Calculated properties

At the LAK on r²SCAN geometries level, InAlP₂ (P-4m2) containing 1.4×10²¹ Sn atoms/cm³ in place of 12.5% of the Al atoms (ordered alloy, neutral dopants in a periodic supercell, undoped r2SCAN lattice parameters, without SOC) (remark: not checked against measurements) shows a height of the conduction valley at 0.21 of the Γ-to-Z distance above the conduction band minimum in the pristine host of 0.137 eV, a doping-induced change in the energy of the electron valley at 0.21 along the Γ→Z line above the conduction band edge of -0.069 eV, a separation of the R conduction valley above the conduction band edge in the pristine host of 0.324 eV and a shift on doping of the R conduction valley relative to the conduction band minimum of 0.043 eV.